Calculated properties

| compound | space group | method | DOS near EF (about ±0.4 eV) [states/eV per atom] |
|---|---|---|---|
| rhombohedral Ti3Nb2Al2C3 | R3m, no. 160 | AM05 | 0.349 |